[r2SCAN] AlCu₂Ni [P4/mmm, tetragonal], fixed TiCu₂Al cell: orientation-averaged ρλ product = 10.54 10⁻¹⁶ Ω m², ρ_0λ within the basal plane = 8.998 10⁻¹⁶ Ω m², product of resistivity and electron mean free path along the c direction = 16.00 10⁻¹⁶ Ω m²